Calculated properties

glassy InGaZnO4, O atom (neighbours Ga at 1.83 Å (which has 4 O), Ga at 1.87 Å (4 O), In at 2.17 Å (6 O)), defect-free, quenched sample 7, 1 eV broadening, energy scale calibrated to ZnO's measured peak; r2SCAN with a full core hole (remark: such values missed their lab check; a learned potential made the glass); X-ray absorption onset E_onset at the O K edge (0.25 Mb criterion): 532.39 eV; normalized first moment of the O K-edge XAS spectrum over 528–548 eV: 538.81 eV; energy of the 1st of 2 peaks in the oxygen K-edge X-ray absorption spectrum: 534.9 eV; energy of the 2nd of 2 peaks in the O K-edge XANES: 545.5 eV